* cubic Zn₂TiO₄ (zinc orthotitanate) in No. 227, temperature: 300, mass of: Zn, mass: 50.9: Boltzmann equation in PET-MAD, on a structure that the potential relaxed and DFT didn't, with Zn's mass set to 50.9 mean phonon thermal conductivity at 300 K from ML-potential Boltzmann transport with mass substitution on one element 10.00 W/(m·K), phonon thermal conductivity κph in the best heat-conducting direction at 300 K with the mass of one atomic species altered (Boltzmann transport, machine learning interatomic potential) 10.00 W/(m·K), lowest directional κL at 300 K from the phonon Boltzmann transport equation using a machine-learning interatomic potential, with one element's mass modified 10.00 W/(m·K), MLIP-BTE phonon thermal conductivity anisotropy factor (highest/lowest direction) at 300 K with one element's atomic mass modified 1.00, average isotopically pure lattice thermal conductivity at 300 K (BTE, machine-learning potential, atomic mass of one element changed) 10.10 W/(m·K), average fractional linewidth Γ/ω at T = 300 K from the ML-potential phonon BTE with a fictitious mass for one atomic species 3.24 %
* cubic Mg₂SiO₄ (magnesium orthosilicate) in No. 227, temperature: 300, mass of: Mg, mass: 51.0: Boltzmann equation in PET-OMat, on a structure that the potential relaxed and DFT didn't, with Mg's mass set to 51 mean phonon thermal conductivity at 300 K from ML-potential Boltzmann transport with mass substitution on one element 20.74 W/(m·K), phonon thermal conductivity κph in the best heat-conducting direction at 300 K with the mass of one atomic species altered (Boltzmann transport, machine learning interatomic potential) 20.74 W/(m·K), lowest directional κL at 300 K from the phonon Boltzmann transport equation using a machine-learning interatomic potential, with one element's mass modified 20.74 W/(m·K), MLIP-BTE phonon thermal conductivity anisotropy factor (highest/lowest direction) at 300 K with one element's atomic mass modified 1.00, average isotopically pure lattice thermal conductivity at 300 K (BTE, machine-learning potential, atomic mass of one element changed) 21.57 W/(m·K), average fractional linewidth Γ/ω at T = 300 K from the ML-potential phonon BTE with a fictitious mass for one atomic species 1.17 %
* monoclinic Ni₂Ga₂Ge₂O₉ in No. 9, temperature: 300, mass of: Ga, mass: 50.9: Boltzmann equation in PET-OMat, on a structure that the potential relaxed and DFT didn't, with Ga's mass set to 50.9 mean phonon thermal conductivity at 300 K from ML-potential Boltzmann transport with mass substitution on one element 7.46 W/(m·K), average isotopically pure lattice thermal conductivity at 300 K (BTE, machine-learning potential, atomic mass of one element changed) 7.54 W/(m·K), average fractional linewidth Γ/ω at T = 300 K from the ML-potential phonon BTE with a fictitious mass for one atomic species 1.80 %, off-diagonal share of the phonon thermal conductivity at 300 K (BTE, machine-learned force field, mass of one atomic species changed) 10.86 %, relative contribution of four-phonon processes to the scattering of heat-carrying modes at 300 K, from the Boltzmann transport equation with a machine-learned potential and one element's atomic mass modified 4.2 %, phonon mean free path at 50% cumulative lattice thermal conductivity at 300 K (BTE, machine-learning potential, one element's mass changed) 34.3 nm
* orthorhombic LiMnVO₄ in No. 63, temperature: 300, mass of: Li, mass: 63.5: Boltzmann equation in PET-OMat, on a structure that the potential relaxed and DFT didn't, with Li's mass set to 63.5 mean phonon thermal conductivity at 300 K from ML-potential Boltzmann transport with mass substitution on one element 2.78 W/(m·K), phonon thermal conductivity κph in the best heat-conducting direction at 300 K with the mass of one atomic species altered (Boltzmann transport, machine learning interatomic potential) 3.24 W/(m·K), lowest directional κL at 300 K from the phonon Boltzmann transport equation using a machine-learning interatomic potential, with one element's mass modified 2.08 W/(m·K), MLIP-BTE phonon thermal conductivity anisotropy factor (highest/lowest direction) at 300 K with one element's atomic mass modified 1.56, average isotopically pure lattice thermal conductivity at 300 K (BTE, machine-learning potential, atomic mass of one element changed) 2.82 W/(m·K), average fractional linewidth Γ/ω at T = 300 K from the ML-potential phonon BTE with a fictitious mass for one atomic species 5.34 %